LaCoCd5 (P4/mmm) | r2SCAN (remark: doubtful: the run may have ended in a false, metastable or unconverged electronic or spin state) | DOS near EF (about ±0.2 eV): 0.725 states/eV per atom | spin polarization near EF: -7.66 % | maximum site-projected spin moment: 1.862 μB
SiO2 (silica) (P21), under 8 GPa pressure | r2SCAN | total (electronic + ionic) dielectric constant: 4.4; vs experimental value: SiO2 (amorphous) at ambient pressure: static permittivity = 3.9 (298 K)
Mg4P2O (I4/mmm) | LDA | average electron effective mass: 0.31 m0
K3RbPd2H4 (Amm2) | MACE-MPA-0 (machine-learned potential) | G_VRH: 8.10 GPa | E_Hill: 21.39 GPa | highest Gamma-point phonon wavenumber of the calculated cell: 1706 cm⁻¹ | enthalpy of mixing ΔH_mix from the I4/mmm end members Rb2PdH2 and K2PdH2: 3.113 meV per atom | Poisson's ratio from the Hill-averaged bulk and shear moduli: 0.320 | speed of sound (longitudinal, polycrystalline): 3.117 km s⁻¹
chalcopyrite CuInS2 (I-42d) | HSE06 | theoretical direct band gap: 1.250 eV; vs experimental value: band gap = 1.54 eV (direct)
PdPtAuCu2 (Cm) | PET-OMat-S (machine-learned potential) | cell volume per atom: 14.6 A^3/atom
L12 TiPt3 (Pm-3m), -2% uniaxial strain along [111] | optB86b-vdW | DOS near EF (about ±0.2 eV): 0.467 states/eV per atom | Fermi-surface average of vF: 2.440 10⁵ m/s | strain energy Es: 7.328 meV per atom | σ (uniaxial, tension positive): -7.708 GPa
MgTiIrGa (F-43m) | PBEsol (remark: without LO-TO splitting) | top zone-centre optical mode: 341 cm⁻¹
zincblende manganese(II) oxide | r2SCAN+rVV10 | magnetization M: 2.50 Bohr magnetons per atom
CuBiOTe (P4/nmm), +1.5% axial strain along [100] at fixed cross-section | PET-MAD-S 1.6 (machine-learned potential) | lowest optical phonon frequency at Γ (imaginary shown as negative): 30.28 cm⁻¹
LiYPdSn (F-43m) | r2SCAN | average electron effective mass: 0.53 m0
Bi2GeO5 (Cmc21), biaxially strained by +1% in the (001) plane | HSE06 | theoretical direct band gap: 3.865 eV; vs experimental value: Bi2GeO5 (orthorhombic, Cmc21): optical gap = 3.35 eV (powder, nanostructure, from absorption edge near 370 nm, nanosheet microflowers, UV-vis diffuse reflectance)
NiCo2SiGe (P-6m2) | PBEsol | lowest optical phonon frequency at Γ (imaginary shown as negative): 92.99 cm⁻¹ | phonon-limited in-plane resistivity ρab at room temperature: 12.81 uOhm cm | phonon-limited resistivity along the c axis at room temperature: 24.10 uOhm cm | electron-phonon interaction constant lambda: 0.211 | electronic mean free path ℓ at room temperature: 7.738 nm
Cu2CdSiS2Se2 (Fmm2), under 2 GPa pressure | HSE06 | maximum distance from Cd to its first-shell neighbors: 2.613 Å | ΔV/V: -2.749 %
LuAgO (P4/nmm) | HSE06 | bulk modulus: 74 GPa
chalcopyrite-type CuPN2 | PBEsol+U | orientationally averaged electronic relative permittivity εr,∞: 5.961 | static refractive index n(0) averaged over directions: 2.442 | birefringence (ne − no): -0.019
Y2Au2Zn (Cmmm) | r2SCAN | formation energy: -0.73 eV/atom
Ge3Sn5 (R3m) | r2SCAN | formation energy: 0.09 eV/atom
MgIn2SnN4 (I-42m) | r2SCAN | lowest optical phonon frequency at Γ (imaginary shown as negative): 137.4 cm⁻¹
Y2ScCu3 (P4/mmm) | PBEsol | formation energy: -0.23 eV/atom
Mn3GaN (manganese gallium nitride) (P-4m2), cell parameters taken from Mn3AgN | HSE06 | magnetization M: 0.00 Bohr magnetons per atom
AlHfZn (I4mm) | LDA | cell volume per atom: 16.2 A^3/atom
ZrGaInAl (Pmmm) | PBEsol | lowest optical phonon frequency at Γ (imaginary shown as negative): 87.21 cm⁻¹ | electron-phonon interaction constant lambda: 0.540 | electronic mean free path ℓ at room temperature: 7.566 nm
Mg2CdZnO4 (R-3m), at 15 GPa | PET-OMat-S (machine-learned potential) | cell volume per atom: 9.9 A^3/atom